Calculated properties

compound	symmetry	functional	orbital magnetic moment of the most magnetic atom (r2SCAN) [μB]
FeAu	P4/mmm	r2SCAN with spin-orbit coupling in second variation	0.028
Ir3Fe	Pm-3m	r2SCAN with spin-orbit coupling in second variation	0.075
FeNaK2F6	Fm-3m	r2SCAN with spin-orbit coupling in second variation	0.008
K2LiCrF6	P4/mmm	r2SCAN with spin-orbit coupling in second variation	-0.031
FePb2IF6	P321	r2SCAN with spin-orbit coupling in second variation	0.067
Fe2MnTa3	P4/mmm	r2SCAN with spin-orbit coupling in second variation	0.045
IrFe2H	P-3m1	r2SCAN with spin-orbit coupling in second variation	0.087
MnPb2I6	R-3m	r2SCAN with spin-orbit coupling in second variation	0.014
GaIrRuMn	F-43m	r2SCAN with spin-orbit coupling in second variation	0.051
chromium(III) chloride	P63/mcm	r2SCAN with spin-orbit coupling in second variation	-0.016
CrRbF4	P4/mmm	r2SCAN with spin-orbit coupling in second variation	-0.029
RuCa3NaO6	R-3c	r2SCAN with spin-orbit coupling in second variation	-0.018